fcc Rh Σ5 (001) twist grain boundary containing O (most stable site, solute coverage of 1 atom per 0.72 nm²) was studied in r2SCAN meta-GGA, where its Voronoi volume of the O solute equals 11.2 Å³.